Formula, Space group, System, Functional, Remark, Result
monoclinic HfO2, P21/c, "vacancy of O, charge 0, on the O site with 4 Hf at 2.14 to 2.25 Å", r²SCAN, the vacancy's electrons may be shared out unevenly, "O Bader charge (mean of 2 atoms, 2.6 Å from defect centre) -1.37 e; net Bader charge of one oxygen atom located 2.7 Å from the centre of the defect -1.36 e; O Bader charge (mean of 2 atoms, 2.9 Å from defect centre) -1.30 e; net Bader charge of one oxygen atom located 3.0 Å from the centre of the defect -1.30 e; net Bader charge of one oxygen atom located 3.3 Å from the centre of the defect -1.29 e; O Bader charge (mean of 3 atoms, 3.6 Å from defect centre) -1.33 e"
α-cristobalite SiO2(101) with 4.9 Q³ silanols/nm², -, "surface O atom (bonded to Si, and to Hf of the adsorbate; 0.3 Å below the adsorbate-free surface's top heavy atom) beside the adsorbed product of the step O-HfCl3* + NH3 → O-HfCl2(NH2)* + HCl (earlier: HfCl4 binds at O-H and loses Cl as HCl), at a coverage of 0.61/nm²", r²SCAN on r²SCAN+rVV10 geometries, the product may have lower forms, "ground-state partial charge on O from Bader analysis -1.44 e; net Bader charge of the core-ionized oxygen atom, core-hole charge included -0.82 e"